Computed values

PbInS2Cl in P21/m | r²SCAN+rVV10 | CB effective mass mn* within the layers: 0.38 m₀ | electron effective mass for density of states calculations: 0.80 m₀ | 300 K effective density of conduction-band states NC: 1.8e+19 cm^-3 | E_CB2 − E_CB1: 0.66 eV | hole effective mass: 0.60 m₀ | in-plane hole effective mass m*h,∥: 0.41 m₀
Ge2Se2SnTe in Cmc21 | r²SCAN+rVV10 | CB effective mass mn* within the layers: 0.48 m₀ | electron effective mass for density of states calculations: 1.9 m₀ | 300 K effective density of conduction-band states NC: 6.4e+19 cm^-3 | E_CB2 − E_CB1: 0.00 eV | hole effective mass: 0.14 m₀ | in-plane hole effective mass m*h,∥: 0.096 m₀
CrI6Y in C2 | r²SCAN+U+rVV10 | CB effective mass mn* within the layers: 3.3 m₀ | electron effective mass for density of states calculations: 2.4 m₀ | 300 K effective density of conduction-band states NC: 9.6e+19 cm^-3 | energy of the next same-spin conduction band above the lowest conduction band: 0.09 eV | opposite-spin CB edge relative to the overall CB minimum: 1.60 eV | hole effective mass: 1.5 m₀
Cl2MoO2 in Pmm2 | r²SCAN+rVV10 | CB effective mass mn* within the layers: 3.1 m₀ | electron effective mass for density of states calculations: 7.3 m₀ | 300 K effective density of conduction-band states NC: 5e+20 cm^-3 | E_CB2 − E_CB1: 0.73 eV | hole effective mass: 1.7 m₀ | in-plane hole effective mass m*h,∥: 1.5 m₀
Br2FSnTl in P21/m | r²SCAN+rVV10 | CB effective mass mn* within the layers: 0.38 m₀ | electron effective mass for density of states calculations: 0.73 m₀ | 300 K effective density of conduction-band states NC: 1.6e+19 cm^-3 | E_CB2 − E_CB1: 0.00 eV | hole effective mass: 1.0 m₀ | in-plane hole effective mass m*h,∥: 0.74 m₀
Br2CdFIn in P21/m | r²SCAN+rVV10 | CB effective mass mn* within the layers: 0.33 m₀ | electron effective mass for density of states calculations: 0.69 m₀ | 300 K effective density of conduction-band states NC: 1.4e+19 cm^-3 | E_CB2 − E_CB1: 0.65 eV | hole effective mass: 1.7 m₀ | in-plane hole effective mass m*h,∥: 1.4 m₀
BiIn2GaS6 in P21/m | r²SCAN+rVV10 | CB effective mass mn* within the layers: 0.46 m₀ | electron effective mass for density of states calculations: 0.96 m₀ | 300 K effective density of conduction-band states NC: 2.3e+19 cm^-3 | E_CB2 − E_CB1: 0.00 eV | hole effective mass: 1.6 m₀ | in-plane hole effective mass m*h,∥: 1.6 m₀
GaI6U in C2/m | r²SCAN+rVV10 | CB effective mass mn* within the layers: 1.4 m₀ | electron effective mass for density of states calculations: 3.4 m₀ | 300 K effective density of conduction-band states NC: 1.5e+20 cm^-3 | energy of the next same-spin conduction band above the lowest conduction band: 0.16 eV | hole effective mass: 2.3 m₀ | in-plane hole effective mass m*h,∥: 1.7 m₀
ClMnS2Sb in C2/m | r2SCAN meta-GGA | CB effective mass mn* within the layers: 0.37 m₀ | electron effective mass for density of states calculations: 1.0 m₀ | 300 K effective density of conduction-band states NC: 2.6e+19 cm^-3 | energy of the next same-spin conduction band above the lowest conduction band: 0.29 eV | hole effective mass: 0.84 m₀ | in-plane hole effective mass m*h,∥: 1.2 m₀
H4O4P2Ra in Ccce | r²SCAN+rVV10 | CB effective mass mn* within the layers: 0.69 m₀ | electron effective mass for density of states calculations: 0.64 m₀ | 300 K effective density of conduction-band states NC: 1.3e+19 cm^-3 | E_CB2 − E_CB1: 1.06 eV | hole effective mass: 1.6 m₀ | in-plane hole effective mass m*h,∥: 1.6 m₀
S4SbU in P2/m | r²SCAN+rVV10 | CB effective mass mn* within the layers: 6.4 m₀ | electron effective mass for density of states calculations: 11 m₀ | 300 K effective density of conduction-band states NC: 8.6e+20 cm^-3 | energy of the next same-spin conduction band above the lowest conduction band: 0.05 eV | hole effective mass: 1.1 m₀ | in-plane hole effective mass m*h,∥: 0.82 m₀
F5ITl2 in P-1 | r²SCAN+rVV10 | CB effective mass mn* within the layers: 0.70 m₀ | electron effective mass for density of states calculations: 0.99 m₀ | 300 K effective density of conduction-band states NC: 2.5e+19 cm^-3 | E_CB2 − E_CB1: 1.25 eV | hole effective mass: 1.1 m₀ | in-plane hole effective mass m*h,∥: 0.94 m₀
BiCl2F in Immm | r²SCAN+rVV10 | CB effective mass mn* within the layers: 0.52 m₀ | electron effective mass for density of states calculations: 2.9 m₀ | 300 K effective density of conduction-band states NC: 1.3e+20 cm^-3 | E_CB2 − E_CB1: 0.87 eV | hole effective mass: 1.4 m₀ | in-plane hole effective mass m*h,∥: 0.95 m₀
Br6Ca2Mg in C2/m | r²SCAN+rVV10 | CB effective mass mn* within the layers: 0.38 m₀ | electron effective mass for density of states calculations: 0.41 m₀ | 300 K effective density of conduction-band states NC: 6.7e+18 cm^-3 | E_CB2 − E_CB1: 0.24 eV | hole effective mass: 1.3 m₀ | in-plane hole effective mass m*h,∥: 3.1 m₀
minyulite (KAl2(PO4)2F·4H2O) | r²SCAN+rVV10 | CB effective mass mn* within the layers: 0.57 m₀ | electron effective mass for density of states calculations: 0.56 m₀ | 300 K effective density of conduction-band states NC: 1.1e+19 cm^-3 | E_CB2 − E_CB1: 1.12 eV | hole effective mass: 23 m₀ | in-plane hole effective mass m*h,∥: 17 m₀
LiAgThSe3 in Cmcm | r²SCAN+rVV10 | CB effective mass mn* within the layers: 1.2 m₀ | electron effective mass for density of states calculations: 1.2 m₀ | 300 K effective density of conduction-band states NC: 3.3e+19 cm^-3 | E_CB2 − E_CB1: 0.00 eV | hole effective mass: 0.76 m₀ | in-plane hole effective mass m*h,∥: 2.0 m₀
F6FeSn2 in P-1 | r²SCAN+U+rVV10 | CB effective mass mn* within the layers: 1.1 m₀ | electron effective mass for density of states calculations: 1.8 m₀ | 300 K effective density of conduction-band states NC: 5.9e+19 cm^-3 | energy of the next same-spin conduction band above the lowest conduction band: 0.24 eV | hole DOS mass mdh: 25 m₀ | effective density of states for holes at T = 300 K: 3.1e+21 cm^-3
C2H9BKN in P21/c | r²SCAN+rVV10 | CB effective mass mn* within the layers: 0.66 m₀ | electron effective mass for density of states calculations: 0.88 m₀ | 300 K effective density of conduction-band states NC: 2.1e+19 cm^-3 | E_CB2 − E_CB1: 0.26 eV | hole effective mass: 8.0 m₀ | in-plane hole effective mass m*h,∥: 5.5 m₀
Ag(BF4)2 in C2/m | r²SCAN+rVV10 | CB effective mass mn* within the layers: 9.4 m₀ | electron effective mass for density of states calculations: 8.0 m₀ | 300 K effective density of conduction-band states NC: 5.6e+20 cm^-3 | hole effective mass: 3.5 m₀ | in-plane hole effective mass m*h,∥: 2.6 m₀ | hole DOS mass mdh: 3.6 m₀
AlCrSe3 in P21/m | r²SCAN+rVV10 | CB effective mass mn* within the layers: 2.5 m₀ | electron effective mass for density of states calculations: 3.3 m₀ | 300 K effective density of conduction-band states NC: 1.5e+20 cm^-3 | energy of the next same-spin conduction band above the lowest conduction band: 0.30 eV | hole effective mass: 1.6 m₀ | in-plane hole effective mass m*h,∥: 1.1 m₀
B2CaSe6 in Cmce | r²SCAN+rVV10 | CB effective mass mn* within the layers: 1.4 m₀ | electron effective mass for density of states calculations: 1.6 m₀ | 300 K effective density of conduction-band states NC: 4.9e+19 cm^-3 | E_CB2 − E_CB1: 0.03 eV | hole effective mass: 0.54 m₀ | in-plane hole effective mass m*h,∥: 0.58 m₀
MnS4Se2W2 in Pc | r²SCAN+rVV10 | CB effective mass mn* within the layers: 2.8 m₀ | electron effective mass for density of states calculations: 7.3 m₀ | 300 K effective density of conduction-band states NC: 5e+20 cm^-3 | energy of the next same-spin conduction band above the lowest conduction band: 0.00 eV | hole effective mass: 2.0 m₀ | in-plane hole effective mass m*h,∥: 1.3 m₀
AgAuBr2Cl2 in C2/c | r²SCAN+rVV10 | CB effective mass mn* within the layers: 1.4 m₀ | electron effective mass for density of states calculations: 1.4 m₀ | 300 K effective density of conduction-band states NC: 4.2e+19 cm^-3 | E_CB2 − E_CB1: 0.35 eV | hole effective mass: 2.9 m₀ | in-plane hole effective mass m*h,∥: 2.4 m₀
C12H10Li2N4O10 in P21/m | r²SCAN+rVV10 | CB effective mass mn* within the layers: 3.4 m₀ | electron effective mass for density of states calculations: 4.6 m₀ | 300 K effective density of conduction-band states NC: 2.5e+20 cm^-3 | E_CB2 − E_CB1: 0.00 eV | hole effective mass: 7.4 m₀ | in-plane hole effective mass m*h,∥: 8.0 m₀
BiPaSe4 in P2/m | r²SCAN+rVV10 | CB effective mass mn* within the layers: 2.1 m₀ | electron effective mass for density of states calculations: 6.7 m₀ | 300 K effective density of conduction-band states NC: 4.4e+20 cm^-3 | E_CB2 − E_CB1: 0.04 eV | hole effective mass: 0.69 m₀ | in-plane hole effective mass m*h,∥: 0.51 m₀
NbOI2 in C2 | r²SCAN+rVV10 | CB effective mass mn* within the layers: 0.59 m₀ | electron effective mass for density of states calculations: 2.1 m₀ | 300 K effective density of conduction-band states NC: 7.5e+19 cm^-3 | E_CB2 − E_CB1: 0.24 eV | hole effective mass: 2.5 m₀ | in-plane hole effective mass m*h,∥: 2.2 m₀
BiCl6Mn in C2 | r²SCAN+U+rVV10 | CB effective mass mn* within the layers: 4.0 m₀ | electron effective mass for density of states calculations: 2.8 m₀ | 300 K effective density of conduction-band states NC: 1.2e+20 cm^-3 | energy of the next same-spin conduction band above the lowest conduction band: 3.18 eV | opposite-spin CB edge relative to the overall CB minimum: 2.74 eV | hole effective mass: 2.2 m₀
S4Se2Ta2V in Cm | r²SCAN+rVV10 | CB effective mass mn* within the layers: 3.0 m₀ | electron effective mass for density of states calculations: 8.7 m₀ | 300 K effective density of conduction-band states NC: 6.5e+20 cm^-3 | energy of the next same-spin conduction band above the lowest conduction band: 0.01 eV | hole effective mass: 5.1 m₀ | in-plane hole effective mass m*h,∥: 3.5 m₀
Ca2I6Sr in C2/m | r²SCAN+rVV10 | CB effective mass mn* within the layers: 0.58 m₀ | electron effective mass for density of states calculations: 1.2 m₀ | 300 K effective density of conduction-band states NC: 3.5e+19 cm^-3 | E_CB2 − E_CB1: 0.31 eV | hole effective mass: 0.96 m₀ | in-plane hole effective mass m*h,∥: 2.0 m₀
AgSeTe in P1 | r²SCAN+rVV10 | CB effective mass mn* within the layers: 0.22 m₀ | electron effective mass for density of states calculations: 0.32 m₀ | 300 K effective density of conduction-band states NC: 4.6e+18 cm^-3 | E_CB2 − E_CB1: 0.32 eV | hole effective mass: 0.61 m₀ | in-plane hole effective mass m*h,∥: 1.5 m₀
C14H10Br2Cu2N4 in P21/c | r²SCAN+rVV10 | CB effective mass mn* within the layers: 2.6 m₀ | electron effective mass for density of states calculations: 3.9 m₀ | 300 K effective density of conduction-band states NC: 1.9e+20 cm^-3 | E_CB2 − E_CB1: 0.00 eV | hole effective mass: 17 m₀ | in-plane hole effective mass m*h,∥: 14 m₀
Ac2CdCl8 in C2/m | r²SCAN+rVV10 | CB effective mass mn* within the layers: 0.78 m₀ | electron effective mass for density of states calculations: 1.0 m₀ | 300 K effective density of conduction-band states NC: 2.7e+19 cm^-3 | E_CB2 − E_CB1: 0.60 eV | hole effective mass: 5.4 m₀ | in-plane hole effective mass m*h,∥: 4.4 m₀